Simulation summary

With r2SCAN+rVV10, we obtain for zinc-doped wurtzite BeO (41.7% of cation sites) (σ = 0, Be₂₈Zn₂₀O₄₈ SQS (one configuration), lowest path found for P reversal of 48 f.u., no constraint on the path) (remark: not checked against measurements) a polarization switching barrier of 51.6 meV per formula unit.
Calculations on one adsorbed Ti atom on an Ta(100) substrate with RPBE (remark: the same calculation in r2SCAN+rVV10 missed its lab check on metal adatoms) yield an adatom adsorption energy E_ads (gas-phase atom as zero, negative if bound) of -4.386 eV.
Calculations on an O atom (bonded to 3 In; 1.60 Å from the defect) at interstitial H (charge -1; as a hydroxyl; nearest metals Zn at 2.3 Å, In at 2.4 Å, In at 2.5 Å, In at 3.0 Å and In at 3.2 Å) in amorphous In-Ga-Zn oxide (In:Ga:Zn = 3:1:1) with r2SCAN (remark: not checked against measurements; a learned potential made the glass; it may ionize in a larger cell; metals trap two of the electrons, and in HSE06 such forms are almost never as stable as charge +1; without the cell's charged background, about 0.2 eV higher per unit of positive charge; with the core hole its sign may differ) yield an O 1s XPS binding energy shift (initial-state approximation) referenced to the mean of all O sites in the defect-free film of -0.16 eV and an initial-state O 1s core-level binding energy shift relative to the same atom in the defect-free structure of 0.01 eV.
With RPBE ΔSCF on r2SCAN+rVV10 geometries, we obtain for a Hf atom (bonded to 4 N) of intact adsorbed Hf(NEtMe)4 on adsorbate-free Mo(110) (surface concentration Γ = 0.65 nm⁻²) (remark: its lab check passed, but had no case like this; its calibration, in a metal, may not carry over; less sure for a transition metal in a compound) a BE(Hf 4f7/2) relative to the Fermi edge with single-line experimental calibration of 15.23 eV.
With r2SCAN, we obtain for Al replacing Zn next to an In-site vacancy (Al_Zn–V_In) in IGZO (space group P2/m) (ordered cation arrangement, at the In site with 6 O nearest neighbours, mean distance 2.19 Å, net magnetization 1 μB in charge state -1 and 0 μB in charge state -2) (remark: such values missed their lab check) a 1D effective phonon energy ħΩ, charge -1, -1/-2 CCD of 23 meV, an energy released on relaxing charge state -2 from the equilibrium geometry of charge state -1 to its own of 0.57 eV, a Huang-Rhys parameter for charge state -2, from the relaxed geometry of charge state -1 of 13, a 1D effective phonon energy ħΩ, charge -2, -1/-2 CCD of 33 meV and an emission FWHM at 0 K for electron capture in charge state -1 of 0.42 eV.
With r2SCAN, we obtain for an O atom (bonded to 1 Ga and 2 Zn at 1.80 to 1.95 Å) in gallium zinc oxide (amorphous, 1 Ga per 2 Zn) (pristine, quenched model 4) (remark: such values missed their lab check; a learned potential made the glass) a ¹⁷O C_Q of 4.92 MHz and an electric field gradient asymmetry parameter of 0.29.
With r2SCAN+rVV10, we obtain for the reaction Ge-H* + SiH2Cl2 → Ge-SiH2Cl* + HCl (ligand exchange on a hydrogen-ended surface) on dimerized Ge(100)-(2×1), θ(H) = 1 ML, one H on every dimer atom (surface cell area 1.28 nm²) a change in activation energy on including ZPE, with the adsorbed state as the initial state of -0.08 eV, a ΔZPE of the transition state relative to the separated reactants of -0.06 eV, a ΔZPE_ads before reaction of 0.02 eV and a ΔE_ZPE of the overall reaction, from separated reactants to separated products of -0.05 eV.
With transition-state theory on rev-vdW-DF2//r2SCAN+rVV10, we obtain for the reaction O-AlEt2* + H2O → O-AlEt(OH)* + C2H6 (co-reactant's ligand exchange; following O-H* + AlEt3 → O-AlEt2* + C2H6; the grafted Al is bonded to two O of the surface) on hydroxylated monoclinic HfO2(001), with 7.6 bridging OH per nm² (1.06 nm² cell) (remark: r2SCAN+rVV10 missed its lab check on barriers; the barrier may be largely the molecule's release from another site) a log10 of the barrier-crossing rate in s⁻¹ per vacant site from the gas phase at 200 °C and 1 Torr of 3.6, a log10 of the barrier-crossing rate in s⁻¹ per vacant site from the gas phase at 300 °C and 1 Torr of 3.2, a log10 of the barrier-crossing rate in s⁻¹ per vacant site from the gas phase at 400 °C and 1 Torr of 2.9, a common logarithm of the rate coefficient in s⁻¹ for reaction from the adsorbed state at T = 100 °C of 3.5, a common logarithm of the rate coefficient in s⁻¹ for reaction from the adsorbed state at T = 200 °C of 5.2 and a common logarithm of the rate coefficient in s⁻¹ for reaction from the adsorbed state at T = 300 °C of 6.3.
With rev-vdW-DF2, we obtain for CH₃CH₂OH adsorbed on the Rh(111) surface with 1.9 preadsorbed Cp ligands per nm² (1.57 nm² surface supercell) (remark: this method missed its lab check on clean surfaces; the clean surface's cell may differ in width; it binds differently on the clean surface) an adsorption energy penalty vs. the clean surface (positive = weaker binding) of 0.13 eV.
Calculations on the band of the Si-O stretch of O bonded to Hf and Si (mixed with the Hf-O stretch of O bonded to Hf and Si; one mode per cell) at the reacting site after the step O-HfCl3* + H → O-HfCl2* + HCl (earlier: HfCl4 binds at O-H and loses Cl as HCl) on α-cristobalite SiO2(101) with 4.9 single silanols per nm² (1.6 nm² cell) with PBEsol (remark: the product may have lower forms) yield an average bond length for the stretching mode of 1.619 angstrom.
Calculations on Pca2₁ ZrO₂ with 12.5% Ce on the cation sites (film orientation (001), biaxial strain 0%, one Zr₂₈Ce₄O₆₄ SQS, switching path: uniform, via Pbcm, oxygen through the cation planes) with r2SCAN+rVV10 (remark: this method missed its lab check; real films switch at far lower fields) yield a homogeneous-switching coercive field from the path's steepest slope, forward of 12.8 MV/cm and an ideal coercive field from the steepest point of the switching energy profile, backward of 12.8 MV/cm.
With binary-encounter-Bethe (BEB) theory on Hartree-Fock orbitals with an ωB97M-V threshold, we obtain for gaseous Ga(SiMe3)Cl2 (name: dichloro(trimethylsilyl)gallium) (remark: this method missed its lab check) a maximum total electron-impact ionization cross section of 20.4 Å².
With PBEsol molecular dynamics, we obtain for one impact of a neutral 50 eV Ar atom on bare W(110) (incident along the normal, on a line that passes 1.57 Å from W at the top and 1.69 Å from W at the top, slab at 0 K) (remark: not checked against measurements; one trajectory, not a mean) a reflected Ar kinetic energy of 13.29 eV and a scattered Ar energy normalized to its incident energy of 26.6 %.
Calculations on an O atom (bonded to 3 In; 3.96 Å from the defect) at interstitial H (charge +1; as a hydroxyl; nearest metals In at 2.6 Å, In at 2.6 Å, In at 2.6 Å, In at 2.8 Å and In at 3.4 Å) in indium zinc oxide (amorphous, 5 In per 1 Zn) with r2SCAN (remark: such values missed their lab check; a learned potential made the glass) yield a ¹⁷O C_Q of 5.36 MHz and an electric field gradient asymmetry parameter of 0.31.
With DD-r2SCAN + one-dimensional multiphonon theory with HSE06 coupling, we obtain for a Ga antisite on the P site (Ga_P) in 3C-gallium phosphide (total magnetic moment 2 μB for q = 0 and 1 μB for q = -1) (remark: the spin is unsure; the carrier changes its orbital on the way; from an extrapolated curve; other routes probably dominate; such values missed their lab check badly, and real capture can be far faster) a direct multiphonon hole capture cross-section at room temperature, charge state -1 of 4.7e-19 cm².
Calculations on one adsorbed Mg atom on an Pd(111) substrate with r2SCAN+rVV10 (remark: this method missed its lab check on barriers; the slab's magnetism may be an artefact) yield an Ea for hopping along the fast-diffusion direction of 0.091 eV.
With DD-PBE0 on HSE06 geometries, we obtain for Sc replacing Si next to F in an interstitial position (Sc_Si–Fᵢ) in 4H-silicon carbide (space group P6₃mc) (4H host, nearly Cs-symmetric S = 1/2 center at the silicon k site, net charge +1) an integrated spin density summed over all C sites of 0.85 electrons, an integrated spin density summed over all F sites of 0.02 electrons, an integrated spin density summed over all Sc sites of 0.09 electrons and an integrated spin density summed over all Si sites of 0.04 electrons.
With r2SCAN+rVV10, we obtain for hydroxylated α-Al2O3(1-102), with 4.1 terminal OH and 4.1 bridging OH per nm², after adsorbing 6.6 HF per nm² (surface unit cell of 1.22 nm²) (remark: a rebuilt layer, which a real surface needn't reach; the starting surface has a lower form) a number of back bonds broken in the simulation cell of 5.
With r2SCAN, we obtain for In migration by the interstitial mechanism in ZrSi2 (space group Cmcm) (axes c < a < b) a q_Bader(In) at the transition state of -0.17 e, a transition-state indium magnetic moment of 0 Bohr magnetons, a saddle-point relaxation volume of 29.8 Å3, a nearest indium-silicon distance at the transition state of 2.44 angstrom and a nearest indium-zirconium distance at the transition state of 2.86 angstrom.
With HISS, we obtain for Be replacing Zr (Be_Zr) in m-zirconia (total magnetic moment 1 μB for q = -1 and 0 μB for q = -2) (remark: it has rearranged away from the named sites; one charge is never the lowest (negative U); the host also self-traps holes; from an extrapolated curve; such barriers missed their lab check, and real ones can be far lower) a classical thermal barrier for hole capture from the 1D configuration-coordinate model, starting charge state -2 of 0.00 eV.
With r2SCAN ΔSCF on r2SCAN+rVV10 geometries, we obtain for an N atom (in BClH3N2; bonded to H, B and N) of the adsorbed product of the step N-BCl2* + N2H4 → N-BCl(NHNH2)* + HCl (earlier: BCl3 binds at N-H and loses Cl as HCl) on β-Si3N4(0001) with 6.0 NH2 and 6.0 NH per nm² (coverage 0.67 per nm²) (remark: its lab check passed, but had no case like this; the product may have lower forms) a binding energy Eb of the nitrogen 1s level with respect to the vacuum level of the surface without adsorbates (calibrated to one measured line) of 403.44 eV, a ΔBE(N 1s) vs. the substrate peak of 3.02 eV, an initial-state contribution to the substrate-referenced nitrogen 1s binding-energy shift of 1.94 eV and a N 1s final-state shift vs. the substrate line of 1.08 eV.
Calculations on LiIr₃ (space group Imm2) ((110)-oriented single crystal, current direction [001], completely diffuse boundary scattering at the surfaces) with r2SCAN + a Boltzmann size-effect model (remark: not checked against measurements; its bulk resistivity comes from a calculation that missed its lab check) yield a resistivity of a 5 nm wide square wire at 295 K of 33.6 μΩ-cm, a resistivity of a 10 nm wide square wire at 295 K of 25.0 μΩ-cm and a resistivity of a 20 nm wide square wire at 295 K of 21.0 μΩ-cm.
With r2SCAN on HSE06 geometries, we obtain for a substitutional S impurity next to Ni in an interstitial position (S_Si–Niᵢ) in diamond cubic silicon (space group Fd-3m) (charge +1, spin 1/2, about C1 symmetry, nucleus: Si with 4 Si at 2.34 to 2.36 Å, 7.01 Å from the atom with the most spin) (remark: the isotropic part lacks core polarization) an isotropic hyperfine constant a(²⁹Si) of -15.0 MHz and an A_dip(²⁹Si) (A∥ = A_iso + 2A_dip) of -0.81 MHz.
With r2SCAN on HSE06 geometries, we obtain for a substitutional Ge impurity next to a substitutional O impurity (Ge_C–O_C) in cubic diamond (carbon) (charge +1, spin 1/2, about Cs symmetry, nucleus: C with 4 C at 1.53 to 1.55 Å, 2.32 Å from the atom with the most spin, mean of 2 alike) a ∫(ρ↑ − ρ↓) dV over the atom's Voronoi cell of 0.042 electrons.
Calculations on aqueous hydrolysis of the Si-O bond joining Si(OH)₃ and OSi(CH₃)₃ in a silylated-oxide or low-k-film cluster model, with water as the only reagent (+3 explicit H2O, pure H2O, associative) with PBE0-D3(BJ)/SMD//B3LYP-D4 (remark: this method missed its lab check) yield a ΔG(separated reactants → reactant complex) at 25 °C of 6.7 kJ/mol, a G(first intermediate, adduct) − G(separated reactants) at 25 °C of 93.9 kJ/mol, a free energy of intermediate 2 (an adduct) with respect to the isolated reactants at 25 °C of 81.7 kJ/mol and a G(product complex) − G(separated reactants) at 25 °C of 20.2 kJ/mol.
With rev-vdW-DF2//r2SCAN+rVV10, we obtain for the reaction GaCl3(g) → GaCl2* + Cl* (dissociative adsorption) at the two atoms of one dimer (bare As and bare As) on clean AlAs(001) with the β form of the centred (4×4) reconstruction (middle dimer of its block, 1.28 nm² cell) (remark: not checked against measurements) an energy of adsorption of the unreacted species (exothermic taken as negative) of -0.85 eV and an energy change on forming the product from the separated reactants of -0.63 eV.
Calculations on polar orthorhombic (Pca21) HfO2 with Y on 6.25% of the cation sites and compensating vacancies on 1.56% of the O sites (clamped to the polar phase's (001) plane at -3% biaxial strain, in its own lowest orientation, one quasi-random Hf30Y2O63 cell) with HSE06 on r2SCAN+rVV10 geometries (remark: not checked against measurements) yield a calculated band gap (counting any defect levels) of 4.97 eV.
Calculations on an O atom (in C2F3O2; bonded to C, and to Y of the surface) of the adsorbed product of the step OH* + CF3COOH → O2CCF3* + H2O on OH-terminated bixbyite Y₂O₃(111) with a bridging OH density of 3.1 nm⁻² (surface concentration Γ = 0.52 nm⁻²) with r2SCAN ΔSCF on r2SCAN+rVV10 geometries (remark: its lab check passed, but had no case like this; the product may have lower forms) yield an initial-state contribution to the substrate-referenced oxygen 1s binding-energy shift of 2.32 eV.
With ωB97X-D3(BJ), we obtain for gaseous Co(CF3)(CO)3⁻ (doublet, anion of: tricarbonyl(trifluoromethyl)cobalt) a shortest Co–C bond length (central atom to ligand) of 1.782 angstrom, a largest Co–C separation between centre and ligand of 2.027 angstrom, a minimum bond angle θ(C–Co–C) of 101 ° and a θ_max(C–Co–C) of 135 °.
Calculations on Ru(dmbd) adsorbed on Ru/Si-terminated CsCl-type RuSi(110) precovered with 14.4 Si per nm² (0.97 nm² cell, dmbd: 2,3-dimethylbutadiene) with r2SCAN+rVV10//rev-vdW-DF2 (remark: the same calculation in rev-vdW-DF2 missed its lab check on clean surfaces) yield a reaction energy of formation from solid ruthenium, gaseous CH₄ and gaseous H₂ of 4.28 eV and an adsorption energy penalty vs. the clean surface (positive = weaker binding) of -1.20 eV.
Calculations on the gas-phase protolysis WH(CH3O)Cp2 + CH3OH → W(CH3O)2Cp2 + H2 with transition-state theory with Eckart tunneling on PW6B95-D3(BJ)//ωB97X-D3(BJ) (remark: the same calculation in ωB97M-V missed its lab check on rates) yield a log10 rate constant (cm3 molecule-1 s-1, 100 °C, high-P limit) of -43.5, a log10 rate constant (cm3 molecule-1 s-1, 200 °C, high-P limit) of -37.3, a log10 rate constant (cm3 molecule-1 s-1, 300 °C, high-P limit) of -33.2 and a log10 rate constant (cm3 molecule-1 s-1, 400 °C, high-P limit) of -30.3.
Calculations on aqueous Si–O hydrolysis (cluster: Si(OSiH₃)₃-OH, model for: SiO₂, reagent: H2O, assisting species: NH₃) (plus 3 explicit H2O, etchant conc. 1 M, proceeding associatively) with ωB97M-V/C-PCM//B3LYP-D4 (remark: this method missed its lab check; the change with temperature is unreliable) yield a log10(k_Eyring/s⁻¹) per bond at 80 °C with 1 mol/L etchant of 1.7.